Simulation summary

A neutral Te interstitial in SnPtS2Te2 (space group Pm) (supercell of 24 atoms) was studied in rev-vdW-DF2, where its theoretical E_LUMO − E_HOMO equals 0.000 eV.

Within GW (G0W0@PBEsol), an I-for-Br substitution in Cs2SnBr2Cl4 (space group I4/mmm) (sublattice concentration 1/8) is found to have a theoretical E_LUMO − E_HOMO of 3.985 eV.

Within GGA-PBEsol, a neutral Cu vacancy in CsSc3Cu2Te6 (space group C2/m) (36-atom cell) is found to have a theoretical E_LUMO − E_HOMO of 0.000 eV.

Within GAM, a Zn-for-B substitution (site 3 of 4) in YMoB4 (space group Pbam) (sublattice concentration 1/32) is found to have a theoretical E_LUMO − E_HOMO of 0.000 eV.

A neutral Cd antisite on the Hg site (next to 4 Te) in CdHgSeTe (space group P3m1) (supercell of 48 atoms) was studied in HSE, where its theoretical E_LUMO − E_HOMO equals 0.046 eV.

Within GGA-PBEsol, a neutral Sb vacancy (site 2 of 2) in InAl4As3Sb2 (space group Cm) (supercell of 30 atoms) is found to have a theoretical E_LUMO − E_HOMO of 0.000 eV.

Pb substituting for Ga (site 1 of 4) in In4Ga4PSb7 (space group Pm) (1 in 8) was studied in r²SCAN, where its theoretical E_LUMO − E_HOMO equals 0.000 eV.

Within r²SCAN, an Au-for-Ag substitution in BaAgBi (space group P4/nmm) (sublattice concentration 1/8) is found to have a theoretical E_LUMO − E_HOMO of 0.000 eV.